Calculations on a 2-atom Rh cluster on bare hexagonal La2O3(0001) (lowest flat-lying form) with r2SCAN+rVV10 yield a shortest Rh-Rh distance within the cluster of 2.33 Å, a shortest distance to a surface O atom of 1.95 Å, a net Bader charge on the cluster of -0.11 e, a net Hirshfeld spin moment on the cluster of 1.9 μB and an adhesion energy against the free cluster frozen in this shape (positive if bound) of 3.37 eV.
With r2SCAN+rVV10, we obtain for a 6-atom Rh cluster on bare monoclinic ZrO2(-111) (lowest flat-lying form) a shortest Rh-Rh distance within the cluster of 2.45 Å, a shortest distance to a surface O atom of 2.02 Å, a net Bader charge on the cluster of 0.19 e, a net Hirshfeld spin moment on the cluster of 5.8 μB and an adhesion energy against the free cluster frozen in this shape (positive if bound) of 8.03 eV.